Computed values

crystal  system  functional  remark  integrated spin magnetization in the atom's Voronoi volume [electrons]
c-Si  Zn_Si-Fᵢ pair, charge +1, spin 1, about Cs symmetry, nucleus: Si with 4 Si at 2.36 to 2.37 Å, 3.69 Å from the atom with the most spin, mean of 6 alike  DD-PBE0 on HSE06 geometries  the ground state is unsure; not fully relaxed; sensitive to the k-mesh  0.026